First-principles data

| formula | space group | system | functional | remark | result |
|---|---|---|---|---|---|
| Sr6CaLa7 | #6 | - | PBEsol | - | average volume per atom 40.6 Å³/atom |
| (110)-oriented CsCl-type MgAu surface | - | film thickness 11.5 Å | PBE+D3 | - | WF 4.16 eV |
| (110)-oriented ordered Mg0.75Zn0.25O surface | #123 | film thickness 10.6 Å | LDA | - | calculated minimum vertical band gap 2.897 eV |
| (11-20)-oriented MnZn4Se5 surface | #160 | film thickness 4.1 Å | PBE | - | VBM depth below vacuum 5.31 eV |
| (10-11)-oriented C4Si surface | #166 | film thickness 4.8 Å | LDA | doubtful: it includes the strain energy of another functional's geometry | specific surface energy 2.43 J/m2 |
| CuAl6 | C2/m | neutral Al vacancy (next to 10 Al and 2 Cu), 28-atom cell, Cu-rich | PBE | - | formation enthalpy 0.59 eV |
| FeCoNi2 | #47 | - | EAM (force field) | without LO-TO splitting | highest-frequency Γ mode without LO–TO splitting 311 1/cm |
| ordered W0.5Mo0.5Se1.5Te0.5 | #156 | - | HSEsol | - | calculated widest DOS gap near the Fermi level EF 1.235 eV; calculated ε(lowest unoccupied) − ε(highest occupied) 1.235 eV |